Calculated properties

rhombohedral platinum palladium selenide (Pt₃PdSe₈) (R3̄m) | HSE06+D3(BJ) (remark: doubtful: it includes the strain energy of another functional's geometry) | ΔEf: -0.38 eV per atom